Computed values

With HSE06-D3(BJ)//r2SCAN+rVV10, we obtain for the reaction O-H* + MoOCl4 → O-MoOCl3* + HCl at a full inhibitor layer of acetic acid (bound by AcOH + OH* → C2H3O2* + H2O; 3.4 per nm²), less one molecule per cell, on a-SiO2 with a surface OH coverage of 4.1 per nm² (1.45 nm² of surface per supercell) (remark: not checked against measurements; one patch of a glass that a learned potential made; the slab has a lower form) a transition-state energy relative to the separated reactants of 0.16 eV, a reaction barrier from the adsorbed state of 1.13 eV, an ETS(inhibited) − ETS(uninhibited), each at its best site of 0.57 eV, a ΔE_rxn (separated reactants → adsorbed products) of -0.70 eV and a reaction energy from the separated reactants to the separated products of -0.41 eV. With r2SCAN+rVV10, we obtain for the reaction MoCl5 → MoCl4* + Cl* at a full inhibitor layer of 1-octanethiol (bound by OctSH + OH* → C8H17S* + H2O; 4.5 per nm²) on a-Al2O3 with a surface OH coverage of 7.2 per nm² (1.11 nm² of surface per supercell) (remark: not checked against measurements; from a constrained structure, not a true saddle; one patch of a glass that a learned potential made; the slab has a lower form) a transition-state energy relative to the separated reactants of 2.31 eV, a reaction barrier from the adsorbed state of 2.83 eV and an ETS(inhibited) − ETS(uninhibited), each at its best site of 4.07 eV. With ωB97M-V//r2SCAN+rVV10, we obtain for the reaction Hf(NMe2)4 → HfC8H24N4(H)* (in which the surface's O-H bond parts, with what it took from the surface in brackets; Hf(NMe2)4 = tetrakis(dimethylamido)hafnium) at a full inhibitor layer of trimethoxy(propyl)silane (bound by Si(nPr)(OMe)3 + H* → SiC5H13O2* + CH4O; 2.5 per nm²), less one molecule per cell, on a-HfO2 with a surface OH coverage of 6.7 per nm² (1.19 nm² of surface per supercell) (remark: not checked against measurements; one patch of a glass that a learned potential made) a transition-state energy relative to the separated reactants of -0.64 eV, a reaction barrier from the adsorbed state of 0.41 eV, an ETS(inhibited) − ETS(uninhibited), each at its best site of 2.00 eV and a ΔE_rxn (separated reactants → adsorbed products) of -1.14 eV. Calculations on the reaction Mo(cht)(CO)3 → C10H7MoO3* + H* (by C-H scission; Mo(cht)(CO)3 = tricarbonyl(cycloheptatriene)molybdenum) at a full inhibitor layer of (dimethylamino)trimethylsilane (bound by SiMe3(NMe2) → SiC5H14N* + ½ H2; 2.0 per nm²), less one molecule per cell, on W (110), bare (1.48 nm² of surface per supercell) with optB88-vdW//r2SCAN+rVV10 (remark: not checked against measurements; an unconfirmed saddle; other bonds change too) yield a transition-state energy relative to the separated reactants of -4.21 eV, a reaction barrier from the adsorbed state of 0.88 eV and an ETS(inhibited) − ETS(uninhibited), each at its best site of 0.50 eV. Calculations on the reaction Ti-O + H2O → Ti-OH + H-O of one molecule with one Ti-O bond in glassy TiO2 (one bond chosen for product stability, 1.82 Å long, coordination 5 O at the attacked Ti and 2 Ti at the leaving O, angle at that O 146°) with PBE0-D3(BJ) on r2SCAN+rVV10 geometries (remark: barely checked against measurements; a learned potential made the glass; other bonds change too; probably about 0.2 eV too low, to judge by coupled cluster on molecules; the search is unsure in glasses with a metal; the attacked bond doesn't fully break) yield an E(TS) − E(free molecule) − E(empty glass) of 0.61 eV and an ETS − E(lowest state of the molecule beside the bond) of 0.36 eV. With rev-vdW-DF2//r2SCAN+rVV10, we obtain for the reaction O-H* + MoOCl4 → O-MoOCl3* + HCl on disordered RuO2 on Ru(0001) with an OH density of 3.8 nm⁻² (ruthenium native-oxide model) (1.57 nm² of surface per supercell) (remark: r2SCAN+rVV10 missed its lab check on barriers; its electronic state is in doubt; one patch of a glass that a learned potential made; other bonds change too) a transition-state energy relative to the separated reactants of -1.15 eV. With rev-vdW-DF2//r2SCAN+rVV10, we obtain for the reaction Hf(NMe2)4 → Hf(NMe2)3* + NMe2* (Hf(NMe2)4 = tetrakis(dimethylamido)hafnium) at a full inhibitor layer of bis(dimethylamino)dimethylsilane (bound by SiMe2(NMe2)2 + H* → SiC4H12N* + C2H7N; 1.4 per nm²) on Cu2O(100) model of the Cu native oxide, with 5.6 bridging OH sites per nm² (1.43 nm² of surface per supercell) (remark: not checked against measurements; from a constrained structure, not a true saddle) a transition-state energy relative to the separated reactants of 1.31 eV and a reaction barrier from the adsorbed state of 2.05 eV. Calculations on the reaction N-H* + HfCp(NMe2)3 → N-Hf(C5H5)(NMe2)2* + HNMe2 (HfCp(NMe2)3 = (cyclopentadienyl)tris(dimethylamido)hafnium) at a full inhibitor layer of methanesulfonic acid (bound by MeSO3H + NH2* → CH3SO3* + NH3; 3.4 per nm²) on amorphous Si3N4 with 4.3 NH2 and 4.3 NH per 100 Å² of surface (1.16 nm² of surface per supercell) with optB88-vdW//r2SCAN+rVV10 (remark: not checked against measurements; a spectator ligand has slipped on or left its metal; from a constrained structure, not a true saddle; its edge-sharing tetrahedra may be unusually reactive; one patch of a glass that a learned potential made; the slab has a lower form) yield a transition-state energy relative to the separated reactants of 1.51 eV, a reaction barrier from the adsorbed state of 2.53 eV and an ETS(inhibited) − ETS(uninhibited), each at its best site of 2.12 eV. Calculations on the reaction MoO2Cl2 → MoO2Cl2* (between the inhibitors) at a full inhibitor layer of butyltrihydroxysilane (bound by Si(nBu)(OH)3 → SiC4H11O3* + ½ H2; 5.6 per nm²), less one molecule per cell, on pristine TiN(100) (1.78 nm² of surface per supercell) with r2SCAN+rVV10 (remark: not checked against measurements; the top may be a constrained point on the way into the layer) yield a transition-state energy relative to the separated reactants of -0.58 eV and a reaction barrier from the adsorbed state of 0.60 eV. With r2SCAN+rVV10, we obtain for the reaction CoCp2 → Co(C5H5)* + C5H5* (CoCp2 = bis(cyclopentadienyl)cobalt) at a full inhibitor layer of aniline (bound by aniline → C6H6N* + ½ H2; 2.0 per nm²), less one molecule per cell, on Co (0001), bare (1.47 nm² of surface per supercell) (remark: not checked against measurements; from a constrained structure, not a true saddle) a transition-state energy relative to the separated reactants of -0.73 eV, a reaction barrier from the adsorbed state of 0.29 eV and an ETS(inhibited) − ETS(uninhibited), each at its best site of 0.45 eV. Calculations on the reaction O-H* + MoCl5 → O-MoCl4* + HCl at a full inhibitor layer of ethanol (bound by EtOH + OH* → C2H5O* + H2O; 3.4 per nm²) on amorphous MoO3 with an OH density of 4.1 nm⁻², as a model of native Mo oxide (1.46 nm² of surface per supercell) with rev-vdW-DF2//r2SCAN+rVV10 (remark: not checked against measurements; from a constrained structure, not a true saddle; one patch of a glass that a learned potential made; the products lie above the transition state) yield a transition-state energy relative to the separated reactants of -0.36 eV and an ETS(inhibited) − ETS(uninhibited), each at its best site of -0.14 eV. Calculations on the reaction Hf(NMe2)4 → C8H23HfN4* + H* (by C-H scission; Hf(NMe2)4 = tetrakis(dimethylamido)hafnium) at a full inhibitor layer of ethanethiol (bound by EtSH → C2H5S* + ½ H2; 6.3 per nm²) on Ru (0001), bare (1.57 nm² of surface per supercell) with optB88-vdW//r2SCAN+rVV10 (remark: not checked against measurements) yield a transition-state energy relative to the separated reactants of 2.03 eV, a reaction barrier from the adsorbed state of 2.81 eV and an ETS(inhibited) − ETS(uninhibited), each at its best site of 4.76 eV. With optB88-vdW//r2SCAN+rVV10, we obtain for the reaction HfCp(NMe2)3 → Hf(C5H5)(NMe2)2* + NMe2* (HfCp(NMe2)3 = (cyclopentadienyl)tris(dimethylamido)hafnium) at a full inhibitor layer of CF3COOH (bound by CF3COOH → C2O2F3* + ½ H2; 6.1 per nm²) on Cu (111), bare (1.48 nm² of surface per supercell) (remark: not checked against measurements; a lower path may exist; from a constrained structure, not a true saddle; the inhibitors move aside, over an unknown barrier) a transition-state energy relative to the separated reactants of 4.75 eV and an ETS(inhibited) − ETS(uninhibited), each at its best site of 5.15 eV. Calculations on the reaction Si-H + CH3OH → Si-OCH3 + H2 of one molecule with one Si-H bond in amorphous Si44N62H26 (a model of SiN:H at 20 at.% H concentration) (at one 1.47 Å Si–H bond selected for a low transition-state energy, attacked Si coordinated by 1 H and 3 N, leaving H by 1 Si) with PBE0-D3(BJ) on r2SCAN+rVV10 geometries (remark: barely checked against measurements; the glass is a bond-switching model; probably about 0.2 eV too low, to judge by coupled cluster on molecules) yield an E(TS) − E(free molecule) − E(empty glass) of 1.08 eV and an ETS − E(lowest state of the molecule beside the bond) of 2.02 eV. With r2SCAN on r2SCAN+rVV10 geometries, we obtain for the reaction Si-H + HF → Si-F + H2 of one molecule with one Si-H bond in a-SiCN:H with 21 at.% H (modeled as Si46N32C26H28) (at one 1.47 Å Si–H bond selected for a low transition-state energy, attacked Si coordinated by 1 H, 2 N and 1 C, leaving H by 1 Si) (remark: barely checked against measurements; the glass is a bond-switching model; other bonds change too; this glass's gap and easiest reactions may be those of defects; probably about 0.2 eV too low, to judge by coupled cluster on molecules; the highest of 3 saddles; the H passes by way of another atom; a higher saddle may lie on the way) an E(TS) − E(free molecule) − E(empty glass) of 0.64 eV and an ETS − E(lowest state of the molecule beside the bond) of 0.65 eV. Calculations on the reaction [C6H5N]H* + Hf(NMe2)4 → [C6H5N]Hf(NMe2)3* + HNMe2 (Hf(NMe2)4 = tetrakis(dimethylamido)hafnium) at a full inhibitor layer of aniline (bound by aniline + OH* → C6H6N* + H2O; 4.3 per nm²) on a-InGaZnO4 with a surface OH coverage of 6.9 per nm² (1.16 nm² of surface per supercell) with HSE06-D3(BJ)//r2SCAN+rVV10 (remark: not checked against measurements; a higher saddle may lie on the way; from a constrained structure, not a true saddle; one patch of a glass that a learned potential made; the slab has a lower form) yield a transition-state energy relative to the separated reactants of 2.56 eV and a reaction barrier from the adsorbed state of 3.42 eV.